Computed values

Formula	Case	Theory	Remark	Result
bare β-Mo<sub>2</sub>N(001)	ordered monolayer of the carboxylic acid C9H18O2 (R-COOH → RCOO* + ½ H2, R = octyl), 3.69 × 10¹⁴ molecules/cm², 2 per cell	r²SCAN+rVV10 on rev-vdW-DF2 geometries	not checked against measurements; r2SCAN+rVV10's magnetism here may be an artefact; the uncoated surface has a lower, rebuilt form	monolayer formation energy per molecule from the uncoated substrate and the vapor (negative values favorable) -3.09 eV
pristine (100) facet of Cu	ordered monolayer of the carboxylic acid C7H5F9O2 (R-COOH → RCOO* + ½ H2, R = 1H,1H,2H,2H-perfluorohexyl), 3.16 × 10¹⁴ molecules/cm², 1 per cell	BEEF-vdW on rev-vdW-DF2 geometries	not checked against measurements	monolayer formation energy per molecule from the uncoated substrate and the vapor (negative values favorable) -1.06 eV; WF of the uncoated surface 4.73 eV
clean wz-ZnO(10-10) surface	ordered monolayer of the phosphonic acid C11H25O4P (R-PO(OH)2 → RPO3H* + H*, R = 11-hydroxyundecyl, H* on a surface anion), 2.98 × 10¹⁴ molecules/cm², 1 per cell	optB88-vdW on rev-vdW-DF2 geometries	not checked against measurements	monolayer formation energy per molecule from the uncoated substrate and the vapor (negative values favorable) -4.50 eV
hydroxylated α-quartz SiO<sub>2</sub>(0001) (9.7 geminal silanols/nm²)	ordered monolayer of the aminosilane C15H36N2Si (O-H* + R-SiMe2(NMe2) → O-SiMe2R* + HNMe2, R = 11-aminoundecyl), 3.25 × 10¹⁴ molecules/cm², 2 per cell	r²SCAN+rVV10 on rev-vdW-DF2 geometries	not checked against measurements	monolayer formation energy per molecule from the uncoated substrate and the vapor (negative values favorable) -1.04 eV
pristine (111) facet of Rh	ordered monolayer of the alcohol C12H26O (R-OH → RO* + ½ H2, R = dodecyl), 4.02 × 10¹⁴ molecules/cm², 1 per cell	rev-vdW-DF2	not checked against measurements	monolayer formation energy per molecule from the uncoated substrate and the vapor (negative values favorable) -1.28 eV; areal reaction energy ΔE/A (uncoated surface and gas as reference, ΔE < 0 favorable) -5.1 eV/nm²; WF of the uncoated surface 5.47 eV
uncoated RuAl(110) substrate	ordered monolayer of the carboxylic acid C9H18O2 (R-COOH → RCOO* + ½ H2, R = octyl), 3.19 × 10¹⁴ molecules/cm², 2 per cell	BEEF-vdW on rev-vdW-DF2 geometries	not checked against measurements; r2SCAN+rVV10's magnetism here may be an artefact	monolayer formation energy per molecule from the uncoated substrate and the vapor (negative values favorable) -1.57 eV; WF of the uncoated surface 4.91 eV
bare Ta(110)	ordered monolayer of the carboxylic acid C12H22O2 (R-COOH → RCOO* + ½ H2, R = undec-10-enyl), 4.35 molecules per nm², 1 per cell	BEEF-vdW on rev-vdW-DF2 geometries	not checked against measurements; a carboxylate has bent over, and binds through its carbon too	monolayer formation energy per molecule from the uncoated substrate and the vapor (negative values favorable) -3.50 eV
pristine (001) facet of monoclinic-phase HfO<sub>2</sub>	ordered monolayer of the carboxylic acid C12H24O3 (R-COOH → RCOO* + H*, R = 11-hydroxyundecyl, H* on a surface anion), 2.53 × 10¹⁴ molecules/cm², 2 per cell	rev-vdW-DF2	not checked against measurements; the surface may rebuild to a lower form; includes a rearrangement of the surface	monolayer formation energy per molecule from the uncoated substrate and the vapor (negative values favorable) -3.41 eV; areal reaction energy ΔE/A (uncoated surface and gas as reference, ΔE < 0 favorable) -8.6 eV/nm²
bare AlN(10-10)	ordered monolayer of the amine C6H7N (R-NH2 → RNH2*, R = phenyl), 4.32 molecules per nm², 2 per cell	r²SCAN+rVV10 on rev-vdW-DF2 geometries	not checked against measurements; protons moved, so the layer isn't quite the equation's product	monolayer formation energy per molecule from the uncoated substrate and the vapor (negative values favorable) -3.09 eV
Si(111), with one OH on each top Si atom	ordered monolayer of the aminosilane C22H49NSi (O-H* + R-SiMe2(NMe2) → O-SiMe2R* + HNMe2, R = octadecyl), 3.13 × 10¹⁴ molecules/cm², 2 per cell	optB88-vdW on rev-vdW-DF2 geometries	not checked against measurements	monolayer formation energy per molecule from the uncoated substrate and the vapor (negative values favorable) -2.45 eV
bare Ru(0001)	ordered monolayer of the phosphonic acid C18H39O3P (R-PO(OH)2 → RPO3* + H2, R = octadecyl), 3.97 molecules per nm², 1 per cell	r²SCAN+rVV10 on rev-vdW-DF2 geometries	not checked against measurements	monolayer formation energy per molecule from the uncoated substrate and the vapor (negative values favorable) -3.64 eV; WF of the uncoated surface 5.17 eV
pristine (111) facet of Ir	ordered monolayer of the phosphonic acid C12H27O3P (R-PO(OH)2 → RPO3* + H2, R = dodecyl), 5.24 × 10¹⁴ molecules/cm², 1 per cell	rev-vdW-DF2	not checked against measurements; a thicker slab probably binds a little more strongly	monolayer formation energy per molecule from the uncoated substrate and the vapor (negative values favorable) -1.78 eV; areal reaction energy ΔE/A (uncoated surface and gas as reference, ΔE < 0 favorable) -9.3 eV/nm²
bare CoSi2(111), ending in a Si-Co-Si trilayer	ordered monolayer of the amine C8H19N (R-NH2 → RNH2*, R = octyl), 4.1 molecules per nm², 2 per cell	BEEF-vdW on rev-vdW-DF2 geometries	not checked against measurements; not every molecule is bonded to the surface	monolayer formation energy per molecule from the uncoated substrate and the vapor (negative values favorable) -1.01 eV
bare Au(111)	ordered monolayer of the phosphonic acid C2H7O3P (R-PO(OH)2 → RPO3H* + ½ H2, R = ethyl), 4.58 molecules per nm², 1 per cell	BEEF-vdW on rev-vdW-DF2 geometries	not checked against measurements; without the herringbone reconstruction	monolayer formation energy per molecule from the uncoated substrate and the vapor (negative values favorable) -0.05 eV; WF of the uncoated surface 5.34 eV
pristine (111) facet of Ag	ordered monolayer of the phosphonic acid C12H11O3P (R-PO(OH)2 → RPO3H* + ½ H2, R = biphenyl-4-yl), 3.47 × 10¹⁴ molecules/cm², 1 per cell	rev-vdW-DF2	not checked against measurements	monolayer formation energy per molecule from the uncoated substrate and the vapor (negative values favorable) -1.58 eV; areal reaction energy ΔE/A (uncoated surface and gas as reference, ΔE < 0 favorable) -5.5 eV/nm²; WF of the uncoated surface 4.81 eV
clean Ta-terminated θ-TaN(0001)	ordered monolayer of the phosphonic acid C18H39O3P (R-PO(OH)2 → RPO3H* + ½ H2, R = octadecyl), 3.84 × 10¹⁴ molecules/cm², 2 per cell	r²SCAN+rVV10 on rev-vdW-DF2 geometries	not checked against measurements; the uncoated surface has a lower, rebuilt form; a head's P has sunk onto the metal, so it's no plain phosphonate; a packing that reacted further is lower, so the layer may not last; a proton has passed between the heads, so the equation gives their average form	monolayer formation energy per molecule from the uncoated substrate and the vapor (negative values favorable) -4.87 eV
pristine (-111) facet of monoclinic-phase ZrO<sub>2</sub>	ordered monolayer of the alcohol C10H5F17O (R-OH → RO* + H*, R = 1H,1H,2H,2H-perfluorodecyl, H* on a surface anion), 2.25 × 10¹⁴ molecules/cm², 1 per cell	rev-vdW-DF2	not checked against measurements	monolayer formation energy per molecule from the uncoated substrate and the vapor (negative values favorable) -2.14 eV; areal reaction energy ΔE/A (uncoated surface and gas as reference, ΔE < 0 favorable) -4.8 eV/nm²
pristine (111) facet of Al	ordered monolayer of the thiol C6H6S (R-SH → RS* + ½ H2, R = phenyl), 4.15 × 10¹⁴ molecules/cm², 2 per cell	BEEF-vdW on rev-vdW-DF2 geometries	not checked against measurements; a thicker slab binds a little more weakly	monolayer formation energy per molecule from the uncoated substrate and the vapor (negative values favorable) -1.10 eV
(0001)-oriented α-Al<sub>2</sub>O<sub>3</sub> with a hydroxylated surface (15.3 bridging OH sites/nm²)	ordered monolayer of the aminosilane C15H36N2Si (O-H* + R-SiMe2(NMe2) → O-SiMe2R* + HNMe2, R = 11-aminoundecyl), 2.56 × 10¹⁴ molecules/cm², 2 per cell	rev-vdW-DF2	not checked against measurements	monolayer formation energy per molecule from the uncoated substrate and the vapor (negative values favorable) -1.01 eV; areal reaction energy ΔE/A (uncoated surface and gas as reference, ΔE < 0 favorable) -2.6 eV/nm²
uncoated GaN(10-10) substrate	ordered monolayer of the phosphonic acid C10H6F17O3P (R-PO(OH)2 → RPO3H* + H*, R = 1H,1H,2H,2H-perfluorodecyl, H* on a surface anion), 2.03 × 10¹⁴ molecules/cm², 1 per cell	BEEF-vdW on rev-vdW-DF2 geometries	not checked against measurements; protons moved, so the layer isn't quite the equation's product	monolayer formation energy per molecule from the uncoated substrate and the vapor (negative values favorable) -5.63 eV
pristine (111) facet of Pd	ordered monolayer of the amine C8H19N (R-NH2 → RNH2*, R = octyl), 4.36 × 10¹⁴ molecules/cm², 2 per cell	r²SCAN+rVV10 on rev-vdW-DF2 geometries	not checked against measurements; r2SCAN+rVV10's magnetism here may be an artefact	monolayer formation energy per molecule from the uncoated substrate and the vapor (negative values favorable) -1.62 eV; WF of the uncoated surface 5.34 eV
bare WC(0001), ending in W	ordered monolayer of the thiol C10H5F17S (R-SH → RS* + ½ H2, R = 1H,1H,2H,2H-perfluorodecyl), 3.42 × 10¹⁴ molecules/cm², 1 per cell	BEEF-vdW on rev-vdW-DF2 geometries	not checked against measurements	monolayer formation energy per molecule from the uncoated substrate and the vapor (negative values favorable) -2.92 eV; WF of the uncoated surface 5.09 eV
bare ZrN(100)	ordered monolayer of the thiol C8H18S (R-SH → RS* + ½ H2, R = octyl), 4.77 molecules per nm², 1 per cell	rev-vdW-DF2	not checked against measurements	monolayer formation energy per molecule from the uncoated substrate and the vapor (negative values favorable) -2.46 eV; areal reaction energy ΔE/A (uncoated surface and gas as reference, ΔE < 0 favorable) -11.8 eV/nm²; WF of the uncoated surface 2.73 eV
uncoated TiC(100) substrate	ordered monolayer of the carboxylic acid C13H26O2 (R-COOH → RCOO* + ½ H2, R = dodecyl), 3.57 × 10¹⁴ molecules/cm², 1 per cell	BEEF-vdW on rev-vdW-DF2 geometries	not checked against measurements	monolayer formation energy per molecule from the uncoated substrate and the vapor (negative values favorable) -1.66 eV; WF of the uncoated surface 4.66 eV